First-principles data

monoclinic CdZn3Se3Te in Cm, monoclinic, under uniaxial strain of -2.4% in the [010] direction
functional: PW91
calculated band-gap energy: 0.23 eV

W2Mo2S3Se5 in P3m1, -1.5% biaxial strain in the (0001) plane
functional: optB88-vdW
calculated band-gap energy: 0.74 eV

MgCdSn2O4 in Pm
functional: HSE06@PBE
calculated band-gap energy: 1.26 eV

GeSb2Se4, isolated sheet, uniaxial strain of -2% in the sheet plane, transverse to the shortest primitive vector
functional: HSEsol
calculated band-gap energy: 0.31 eV